DFT results

aqueous equilibrium [AsO2(HO2)2]⁻ + H2O2 + H2O ⇌ [As(HO2)3(OH)3]⁻, ligand, in any protonation state: peroxide; ωB97M-V/SMD//B3LYP-D4 with 12 explicit outer waters plus a DLPNO-CCSD(T) correction found without them (remark: not checked against measurements, and ωB97M-V/SMD's mean absolute error on binding constants is 1.8 log units); log10(Keq) at T = 25 °C: -6.9
amorphous In-Ga-Zn oxide (In:Ga:Zn = 1:4:1), O atom (bonded to 1 In and 2 Ga at 1.90 to 2.20 Å), defect-free, quenched sample 1; LAK on r2SCAN geometries (remark: such values missed their lab check; a learned potential made the glass); C_Q (e²qQ/h) of ¹⁷O: 5.32 MHz
(110) face of bare tungsten, ordered monolayer of the thiol C10H5F17S (R-SH → RS* + ½ H2, R = 1H,1H,2H,2H-perfluorodecyl), grafting density 2.83 molecules/nm², 1 per simulation cell; rev-vdW-DF2 (remark: this kind of calculation missed its lab check; such changes were mostly too negative); work function difference (coated minus uncoated): -0.12 eV
WI2 adspecies on the Si termination of tetragonal WSi2(112); optB88-vdW//rev-vdW-DF2 (remark: the same calculation in rev-vdW-DF2 missed its lab check; some starts fell apart, so it may be short-lived); formation energy w.r.t. W(s) + HI(g) + H2(g): -2.79 eV
low-density amorphous InGaZnO4 (4.75 g/cm³), O atom (neighbours Zn at 1.94 Å (which has 4 O), In at 2.05 Å (4 O), In at 2.14 Å (5 O); 2.69 Å from the defect) at an O vacancy holding one H (charge +1; as H on metal; the missing O was bonded to 3 In; nearest metals In at 2.0 Å, In at 2.2 Å, In at 2.3 Å, Ga at 3.2 Å and Zn at 3.6 Å); r2SCAN meta-GGA (remark: such values missed their lab check; a learned potential made the glass); C_Q (e²qQ/h) of ¹⁷O: 5.66 MHz; asymmetry parameter η of the electric field gradient tensor: 0.42
hydroxylated (-111) face of monoclinic-phase ZrO2 bearing 4.5 bridging OH groups per square nanometer, C atom (in C2H3O2; bonded to 2 O and C) of reacted acetic acid (split into C2H3O2 (on Zr) and H (on O)), adsorbed at an areal density of 0.75/nm²; r2SCAN ΔSCF on r2SCAN+rVV10 geometries (remark: not checked against measurements; other products may be lower; less sure, as electrons probably drifted into a level that the hole pulls down); C 1s core-level shift (CLS) from the line of C with bonds to 2 O and to C in gas-phase AcOH: -1.80 eV; ΔBE_final-state(C 1s) vs. C bonded to 2 O and C in AcOH(g): -1.86 eV
isolated neutral Mn–In atom pair, head-on approach along the lowest potential curve found, at the stated c.m. energy; scalar-relativistic CCSD(T) (remark: not checked against measurements); minimum approach distance at an energy of 3000 eV: 0.432 Å
gas-phase dissociative electron attachment e⁻ + SbMe2(NCO) → SbMe2⁻ + NCO; CCSD(T)//ωB97X-D3(BJ) (remark: not checked against measurements); thermodynamic threshold energy at 0 K: 2.67 eV
isolated neutral Ca–Au atom pair, spin-polarized (unrestricted), lowest state found; scalar-relativistic r2SCAN; mean-square total spin ⟨S²⟩ at a distance of 2.2 Å: 0.75
gaseous dichloro(methyl)aluminium (AlMeCl2), Al atom (bonded to C and 2 Cl), gas phase, single molecule; HSE06 ΔSCF on r2SCAN+rVV10 geometries (remark: its lab check passed, but lacked some of these elements; its calibration, in a metal, may not carry over); Al 2p3/2 binding energy (referenced to the vacuum level, calibrated to one measured line): 81.54 eV
4H-SiC (P63mc), interstitial Mn, 4H polytype, charge +1, no free-carrier scattering, 1e20 defects/cm³, 300 K, relaxation-time approximation; r2SCAN + T-matrix and Boltzmann transport (remark: this method missed its lab check on dopants that give free carriers; the defect's scattering is probably a little low); frequency up to which the spectral thermal conductivity integrates to 50% of κ_lat: 3.2 THz; phonon mean free path at 50% cumulative thermal conductivity: 1000 nm
aqueous conversion of [In(C5H10NO2S)(H2O)4]²⁺ (pentagonal bipyramidal, singlet, ligand bound by 1 amine N, 1 carboxyl O and 1 thioether S) to [In(C5H10NO2S)(H2O)3]²⁺ (octahedral, singlet, ligand bound by 1 amine N, 1 carboxyl O and 1 thioether S), balanced by liquid water; ligand, in any protonation state: L-methioninate; LC-ωPBE-D3(BJ)/SMD//B3LYP-D4 with no outer waters (remark: not checked against measurements); standard Gibbs free energy change at 25 °C: -15.4 kJ/mol
Si dangling bond (three Si back-bonds) near the interface of SiO2 on Si0.75Ge0.25(001) coherently strained to Si, 0.8 Å into the Si0.75Ge0.25 from interface 2, total charge 0, reaction: Si-H + HF → Si-F + H2; RPBE (remark: one path at one site in one model; not checked against measurements); relative energy of the initial configuration (zero: neutral passivated defect alone + gaseous HF): 0.50 eV; energy of the transition state with respect to a lone neutral passivated site and a free HF molecule: 1.80 eV; final-state energy EFS measured from the neutral passivated site and gas-phase HF at infinite separation: 0.20 eV; ΔE of reaction, isolated reactants to isolated products: -0.68 eV
amorphous-phase Si2N2O, one Ne atom, diffusion bottleneck of a single cell, in an Si6N5O1 ring, centered 1.92 Å from the closest atom of the guest-free glass, closest contact d(Ne–O) = 2.19 Å; transition-state theory on r2SCAN+rVV10 (remark: not checked against measurements; a learned potential made the glass; uncertain by an order of magnitude or more; a real film may be far more permeable); cell-specific log10 permeability (mol/(m s Pa), dilute gas, T = 25 °C): -37.5; cell-specific log10 permeability (mol/(m s Pa), dilute gas, T = 200 °C): -28.8; cell-specific log10 permeability (mol/(m s Pa), dilute gas, T = 400 °C): -24.4; cell-specific log10 permeability (mol/(m s Pa), dilute gas, T = 900 °C): -19.9
hexagonal close-packed ruthenium, ruthenium vacancy migration, path: a nearest-neighbour hop in the basal plane; r2SCAN meta-GGA (remark: the same calculation in PBEsol missed its lab check); migration volume (positive if pressure raises the barrier): 2.9 Å³; strain derivative of the migration barrier for biaxial strain in the (001) plane (tensile positive): -81 meV/%; smallest signed change in migration barrier per unit tensile strain over all orientations, uniaxial stress along [100]: -57 meV/%; highest change in migration barrier per unit tensile strain over all orientations, uniaxial stress along [100]: 25 meV/%
second transition state for Si–O bond cleavage in the SiO2 cluster model Si(OSiH3)2(OCH3)-OSiH3 by HF and H3O⁺ in aqueous solution, 3 further explicit waters, etchant at 1 mol/L, its parts already together, associative path; at this point: 2 H transfers; B3LYP-D4/C-PCM; Si–O distance to the leaving group: 1.835 Å; magnitude of the imaginary wavenumber: 340 cm⁻¹
acid-base equilibrium [Ge(HO2)(OH)4]⁻ + H2O ⇌ H⁺ + [Ge(HO2)(OH)5]²⁻ in water, ligand, in any protonation state: peroxide; ωB97M-V/SMD//B3LYP-D4 with no outer waters and a literature proton hydration energy (remark: this method missed its lab check; the method's mean absolute error on like measurements is 4.1 log units); acidity constant pK_a at 25 °C: 17.0; standard Gibbs free energy change for the reaction at 25 °C: 97.3 kJ/mol
tetragonal (P42/nmc) ZrO2 with Sr on 3.12% of the cation sites and Ta on 6.25% of the cation sites, stress-free, one quasi-random Zr29Ta2SrO64 cell; HSE06 hybrid DFT (remark: the same calculation in r2SCAN+rVV10 missed its lab check; the tetragonal cell is distorted, and is tetragonal only on average); orientationally averaged static dielectric constant, clamped cell: 41.6; lowest principal static κ at fixed strain: 20.5; ε2^S (static, ε1^S ≤ ε2^S ≤ ε3^S, principal values): 50.2; highest principal component of the static clamped-strain permittivity: 54.1
amorphous SiO2 with a surface OH density of 4.1 nm⁻², surface O atom (bonded to Si, and to S of the adsorbate; 2.3 Å below the adsorbate-free surface's top heavy atom) beside adsorbed atomic S, adsorbed at an areal density of 0.69/nm²; HSE06 ΔSCF on r2SCAN+rVV10 geometries (remark: its lab check passed, but had no case like this; one small patch, and a learned potential made the glass; the surface is metastable, as it has a lower form; a bond of the surface opens); O 1s BE (vs. E_vac of the adsorbate-free surface, one-point calibration to experiment): 538.45 eV; O 1s core-level shift with respect to the substrate line: 0.28 eV
isolated neutral P–V atom pair, lowest-lying state found, classical elastic scattering, repulsive part of the interaction, vs. relative kinetic energy; scalar-relativistic ωB97M-V (remark: not checked against measurements); momentum-transfer cross section at 100 eV: 3.09 Å²; momentum-transfer cross section at 300 eV: 1.86 Å²; momentum-transfer cross section at 1000 eV: 0.857 Å²; momentum-transfer cross section at 3000 eV: 0.382 Å²
Σ67 (337)[1-10] symmetric tilt grain boundary in diamond-cubic C; r2SCAN meta-GGA (remark: not checked against measurements; a lower structure may exist); grain boundary formation energy: 3.333 J m⁻²; boundary excess volume Vxs per unit area: 0.36 Å
perovskite SrTiO3 with 2 Sr replaced by Ca in a supercell of 8 formula units, single quasirandom atomic arrangement, relaxed to σij = 0; HSE06 on r2SCAN+rVV10 geometries (remark: not checked against measurements; the perovskite cell's tilts and polarity may come from its cation order); total energy minus the combined energy of 0.75 SrTiO3 and 0.25 CaTiO3, each in the perovskite structure: 49.8 meV per formula unit
ZnO(0001) (wurtzite, hydroxylated, 5.6 bridging OH/nm²), O atom (bonded to Mo, and to Zn of the surface) of intact adsorbed MoO2Cl2, adsorbed at an areal density of 0.92/nm²; HSE06 ΔSCF on r2SCAN+rVV10 geometries (remark: its lab check passed, but had no case like this; the slab has an unscreened polarization field; partly dissociated, with a bond stretched by over 18%; the slab's own field lowers the top's lines by roughly 0.2 eV against the substrate's; a bond of the surface opens); O 1s BE (vs. E_vac of the adsorbate-free surface, one-point calibration to experiment): 533.88 eV; O 1s core-level shift with respect to the substrate line: 0.77 eV
the Σ57 (445)[1-10] symmetric tilt grain boundary in fcc Cu; r2SCAN meta-GGA (remark: this method missed its lab check; a lower structure may exist); GBE: 0.587 J m⁻²; Vxs/A: 0.03 Å